Simulation summary

At the r²SCAN level, CaGeN2 (Pna21) shows a formation energy of -0.79 eV per atom.